First-principles data

formula, symmetry, case, functional, "anisotropic Migdal–Eliashberg critical temperature Tc (r²SCAN, SOC-corrected where applicable) [K]"
MoMgB4, "P6/mmm, #191", spin-orbit: if heavy, anisotropic Eliashberg theory in r2SCAN, 0.2
Mg3B5C, "P-62m, #189", -, anisotropic Eliashberg theory in r2SCAN, 25.1
Ni2TiSc, "P4/mmm, #123", spin-orbit: if heavy, anisotropic Eliashberg theory in r2SCAN, 4.1
Sc4Nb5C4N5, P-3m1, spin-orbit: if heavy, anisotropic Eliashberg theory in r2SCAN, 14.9
Ti5CN4, "I4/m, #87", spin-orbit: if heavy, anisotropic Eliashberg theory in r2SCAN, 6.6
Y4N3, "I-43m, #217", spin-orbit: if heavy, anisotropic Eliashberg theory in r2SCAN, 0.0
ZrSc4P5, "Immm, #71", -, anisotropic Eliashberg theory in r2SCAN, 0.0
Co2Y3B2N3, "I4/mmm, #139", -, anisotropic Eliashberg theory in r2SCAN, 0.0
Ga7Zn, "Pm, #6", spin-orbit: if heavy, anisotropic Eliashberg theory in r2SCAN, 0.3
ZrSc2Y, "R-3m, #166", spin-orbit: if heavy, anisotropic Eliashberg theory in r2SCAN, 9.7
Ti3ON, "R-3, #148", spin-orbit: if heavy, anisotropic Eliashberg theory in r2SCAN, 8.2
GaMg6Si2, "P-3m1, #164", spin-orbit: if heavy, anisotropic Eliashberg theory in r2SCAN, 0.0